crystal; symmetry; system; functional; remark; result
InFeVBr6; P312; -; r²SCAN; not the ground state; "ρ 4.363 g/cm^3; average nearest-neighbor distance ⟨dNN⟩ 2.653 Å; cell parameter a 6.722 Å; unit-cell parameter c 6.818 Å; average distance from the Fe site to its 6 nearest neighbors 2.598 Å"
Y2Se3; C2/m; -; PET-OMAD-S (machine-learned potential); -; bulk modulus K 38 GPa
La4O; Pm-3m; -; r2SCAN+D3(BJ); -; DOS near EF (about ±0.4 eV) 1.054 states/eV per atom
Ag2CdGeTe2Se2; C2; -; MACE-MPA-0 (machine-learned potential); -; "polycrystalline transverse sound velocity 1.451 km s⁻¹; Debye temperature (elastic) 155.9 K"
NaZn2AlTe4; I-42m; -; rev-vdW-DF2; -; cell volume per atom 32.0 Å3/atom
LaScSe2; R-3m; -; PET-MAD-S 1.6 (machine-learned potential); -; cell volume per atom 24.3 Å3/atom
TaTi2AlB8; P6/mmm; -; PBEsol; without LO-TO splitting; highest optical phonon frequency at Γ 908 cm⁻¹
Ruddlesden-Popper barium orthostannate; I4/mmm; -; PBEsol+D3(BJ); -; calculated energy gap 2.72 eV
ordered In0.25Al0.75As0.25Sb0.75; Pm; -; r2SCAN+D3(BJ); -; conduction-band effective mass 0.12 m_0
ordered Ga2Se2.5S0.5; Cm; -; r²SCAN; -; E_form -0.71 eV atom⁻¹
PdCuIn2; Fm-3m; -; HSE06; -; bulk modulus K 105 GPa
orthorhombic lanthanum scandate; Pnma; +1.6% isotropic strain within the (001) plane; SevenNet-0 (machine-learned potential); -; "strain-induced change in total energy 5.038 meV per atom; avg. in-plane stress (+ = tension) 3.620 GPa"